Computed values

[r2SCAN+rVV10 and r2SCAN] In2Se3TeZn (P1) (remark: signs depend on the cell's orientation): piezoelectric stress constant (e21) = 0.03 C/m2, piezoelectric stress constant (e22) = 0.03 C/m2, piezoelectric stress constant (e23) = 0.02 C/m2, piezoelectric stress constant (e24) = -0.09 C/m2, piezoelectric stress constant (e25) = -0.17 C/m2, piezoelectric stress constant (e26) = 0.02 C/m2
[r²SCAN] Li3AlGeO5 (Pna21) (remark: signs depend on the cell's orientation): piezoelectric stress constant (e15) = -0.23 C/m2, piezoelectric stress constant (e24) = -0.27 C/m2, piezoelectric stress constant (e31) = -0.35 C/m2, piezoelectric stress constant (e32) = -0.37 C/m2, piezoelectric stress constant (e33) = 1.05 C/m2
[r²SCAN] Be3Cd4O12SeSi3 (P-43n) (remark: signs depend on the cell's orientation): piezoelectric stress constant (e14) = 0.19 C/m2
[r2SCAN+rVV10 and r2SCAN] C8H4O4Sn (C2) (remark: signs depend on the cell's orientation): piezoelectric stress constant (e34) = -0.07 C/m2, piezoelectric stress constant (e36) = -0.06 C/m2
[r2SCAN+U and HSE06] BaIrNiO6 (P312) (remark: signs depend on the cell's orientation): piezoelectric stress constant (e14) = -0.26 C/m2, piezoelectric stress constant (e22) = -0.10 C/m2
[r²SCAN] Cu2In2S6Si (Cc) (remark: signs depend on the cell's orientation): piezoelectric stress constant (e11) = -0.26 C/m2, piezoelectric stress constant (e12) = -0.18 C/m2, piezoelectric stress constant (e13) = -0.05 C/m2, piezoelectric stress constant (e15) = 0.04 C/m2, piezoelectric stress constant (e24) = 0.22 C/m2, piezoelectric stress constant (e26) = -0.21 C/m2
[r²SCAN] CuLa3S7Sn (P6_3) (remark: signs depend on the cell's orientation): piezoelectric stress constant (e14) = 0.02 C/m2, piezoelectric stress constant (e15) = 0.13 C/m2, piezoelectric stress constant (e31) = 0.40 C/m2, piezoelectric stress constant (e33) = -1.48 C/m2
[r2SCAN+U and HSE06] RbS8V5 (Cm) (remark: signs depend on the cell's orientation): piezoelectric stress constant (e31) = 0.14 C/m2, piezoelectric stress constant (e32) = 0.00 C/m2, piezoelectric stress constant (e33) = -0.02 C/m2, piezoelectric stress constant (e34) = -0.04 C/m2, piezoelectric stress constant (e35) = 0.13 C/m2, piezoelectric stress constant (e36) = 0.13 C/m2
[r²SCAN] S4SnZn2 (I-42m) (remark: signs depend on the cell's orientation): piezoelectric stress constant (e14) = -0.13 C/m2, piezoelectric stress constant (e36) = -0.22 C/m2
[r²SCAN] mercury(II) hydroxide fluoride (Hg(OH)F) (P2_12_12_1) (remark: signs depend on the cell's orientation): piezoelectric stress constant (e14) = 0.00 C/m2, piezoelectric stress constant (e25) = 0.05 C/m2, piezoelectric stress constant (e36) = 0.01 C/m2
[r²SCAN] Zn2Ga2O5 (R3m) (remark: signs depend on the cell's orientation): piezoelectric stress constant (e15) = -0.03 C/m2, piezoelectric stress constant (e22) = 0.18 C/m2, piezoelectric stress constant (e31) = -0.03 C/m2, piezoelectric stress constant (e33) = 0.03 C/m2
[r²SCAN] ZnBeS2 (Pmc21) (remark: signs depend on the cell's orientation): piezoelectric stress constant (e15) = -0.02 C/m2, piezoelectric stress constant (e24) = -0.04 C/m2, piezoelectric stress constant (e31) = -0.06 C/m2, piezoelectric stress constant (e32) = -0.06 C/m2, piezoelectric stress constant (e33) = -0.01 C/m2